Calculated properties

crystal & symmetry & method & result \\
\hline
Pb2As3O6Cl & Pnma & r²SCAN with spin–orbit coupling & valence-band spin splitting 0.00 meV; valence-band spin-splitting coefficient α 0.00 eV Å; spin splitting of the conduction band 0.00 meV; spin-splitting parameter α of the conduction band 0.00 eV Å \\
intermetallic SrPd$_{3}$Ga$_{4}$ & P4/mmm & r²SCAN & Re ε$_{r}$ at 633 nm wavelength -17; imaginary part of the dielectric constant at a wavelength of 633 nm 15 \\